Simulation summary

Crystal	Symmetry	Method	Result
Al2Hf	Fd-3m, cubic	PBEsol	density of states within about 0.2 eV of the Fermi energy 0.309 states/eV per atom; Hill shear modulus 98.18 GPa; Hill-averaged Young's modulus 233.5 GPa; C11 268.0 GPa; C12 53.69 GPa; C44 92.62 GPa
TiVCN	P4/mmm, tetragonal	SevenNet-0 (machine-learned potential)	lowest optical phonon frequency at Γ (imaginary shown as negative) 167.9 cm⁻¹